First-principles data

At the r2SCAN+SOC level, strontium magnesium rhodium germanide (SrMgRh2Ge2) [P-3m1] shows a calculated band gap of 0.00 eV.